Simulation summary

formula, symmetry, case, theory, remark, result, expt.
ZrTe2, P-3m1, -, LDA (VWN), -, density of states within about 0.2 eV of the Fermi level 0.344 states/eV per atom; mean Fermi velocity 5.352 10⁵ m/s, -
shandite Ni3Sn2S2, -, -, PET-OMat-S (machine-learned potential), -, formation energy -0.40 eV per atom, -
HfZrS4, -, two-dimensional structure, r2SCAN+rVV10, -, ionization potential 6.67 eV, -
trigonal Al2AsSb, P3m1, uniaxial [1-100] strain of +2%, PET-OMAD-S+D3(BJ) (machine-learned potential), -, volume 25.3 Å³ per atom, -
monoclinic W3MoS5Se3, Pm, at a pressure of 4 GPa, rev-vdW-DF2, -, volume 17.8 Å³ per atom, -
NaNiSiO4, P212121, -, DFT (r2SCAN), -, largest spin moment on one atom 2.010 μB, -
monoclinic GaAl5N3P3, Cm, -0.5% isotropic strain within the (001) plane, PBE0@PBE, -, calculated band gap 1.69 eV, -
orthorhombic Sn2GeSi5, Cmm2, -, GFN1-xTB (tight binding), -, volume 23.6 Å³ per atom, -
In4AlSb4As, Imm2, -, PET-OMat-S (machine-learned potential), -, bulk modulus 41 GPa, -
trigonal In3GaSe3S, P3m1, +1.5% isotropic strain within the (0001) plane, SevenNet-l3i5+D3(BJ) (machine-learned potential), -, volume 28.2 Å³ per atom, -
hexagonal Zr2InB, P6_3/mmc, -, PBEsol+SOC, -, density of states within about 0.2 eV of the Fermi level 0.703 states/eV per atom, -
WMoO6, P21, -, DFT (r2SCAN), -, volume 13.7 Å³ per atom, -
Ba2ZrTiO6, Fm-3m, -, DFT (PBEsol), -, formation energy -3.31 eV per atom, -
SnGe5Si2, P3m1, -, r2SCAN+D3(BJ), -, volume 23.3 Å³ per atom, -
rhombohedral SnPbSi6, R3m, -1% isotropic strain within the (0001) plane, DFT (PBE), -, "energy relative to the unstrained cell 2.426 meV/atom; mean in-plane stress, positive in tension -1.574 GPa", -
orthorhombic Cu3Cd, Pmmm, -, MACE-MPA-0 (machine-learned potential), doubtful, formation energy 0.05 eV per atom, -
trigonal Ge2Sc2Te5, P-3m1, "ordered, space group P-3m1, 14% unlike pairs", optB88-vdW, -, density of states within about 0.4 eV of the Fermi level 0.215 states/eV per atom, -
tetragonal In6AlP7, I-4m2, +4.5% isotropic strain within the (001) plane, DFT (LDA), -, lattice constant a 4.271 Å; lattice constant c 38.20 Å; density 4.446 g/cm³; mean distance to the nearest neighbour 2.525 Å; shortest distance from Al to its first shell of neighbours 2.427 Å; longest distance from Al to its first shell of neighbours 2.427 Å, -
monoclinic Ga2AlBN4, Pm, -, SCAN, doubtful, hole mass (harmonic mean over directions) 0.556 m_e, -
Ni2AgAl2, R-3m, -, DFT (PBEsol), -, volume 13.4 Å³ per atom, -
triclinic Ta3NbC4, P-1, "ordered, space group C2/m, 42% unlike pairs", SCAN, -, density of states within about 0.4 eV of the Fermi level 0.320 states/eV per atom, -
orthorhombic NiCoB2, Pmn2_1, -, PET-OMat-S (machine-learned potential), -, bulk modulus 277 GPa, -
zinc selenide, -, +2% isotropic strain within the (111) plane, DFT (PBE), -, lattice constant a 5.791 Å; density 4.939 g/cm³; mean distance to the nearest neighbour 2.486 Å; shortest distance from Se to its first shell of neighbours 2.486 Å; longest distance from Se to its first shell of neighbours 2.515 Å; strain normal to the (111) plane -1.179 %, "unstrained ZnSe (F-43m): density 5.3 g/cm³ (polycrystal, hot-pressed); unstrained ZnSe (cubic, F-43m): a = 5.669 Å"
fluorite TiO2, Fm-3m, -, MACE-MPA-0+D3(BJ) (machine-learned potential), -, formation energy -3.00 eV per atom, "TiO2 (phase not stated): formation enthalpy -218 kcal/mol (291 K, crystalline)"
trigonal VSnS2Se2, P3m1, +2% isotropic strain within the (0001) plane, DFT (PBEsol), -, density of states within about 0.2 eV of the Fermi level 0.483 states/eV per atom; spin polarisation near the Fermi level 79.30 %; largest spin moment on one atom 1.201 μB, -
orthorhombic VPt2, Immm, in the unit cell of VNi2, vdW-DF, -, density of states within about 0.2 eV of the Fermi level 0.493 states/eV per atom; mean Fermi velocity 6.151 10⁵ m/s, -
RbLiS, P63/mmc, -, DFT (PBEsol), -, calculated band gap 2.43 eV, -
trigonal Cu2InGaO4, P-3m1, -, GW (G0W0 from PBE), -, calculated smallest direct gap 1.996 eV, -
tetragonal YHF2, P4/mmm, -, DFT (LDA), -, elastic constant C13 6.30 GPa; elastic constant C33 102.9 GPa; elastic constant C44 6.96 GPa, -
monoclinic Mg2CdZn3O6, Cm, -, r2SCAN+D3(BJ), -, mean electronic relative permittivity 3.878; long-wavelength refractive index (mean over directions) 1.969, -
Fe3Pt2, P4/mmm, spins ferromagnetic, DFT (PBE), -, formation energy -0.16 eV per atom, -
Ge6S5Se, P2/m, -, SevenNet-0 (machine-learned potential), -, volume 21.0 Å³ per atom, -